First-principles data

Within DFT-PBEsol, lithium scandium hafnium nitride (LiScHf2N4) (I-4m2) is found to have a thermal pressure coefficient at 300 K (PBEsol) of 5.95 MPa/K. NaLi2Br3 (P-3m1) was studied in DFT-PBEsol, where its thermal pressure coefficient at 300 K (PBEsol) equals 3.68 MPa/K.